Computed values

At the HSE06 on r2SCAN geometries level, an O atom (bonded to 1 In, 1 Ga and 1 Zn at 1.83 to 2.14 Å) in amorphous InGaZnO4 of low density (5.53 g/cm³) (defect-free, quenched sample 1) (remark: such values missed their lab check; a learned potential made the glass) shows a ¹⁷O quadrupolar coupling constant C_Q of -4.02 MHz.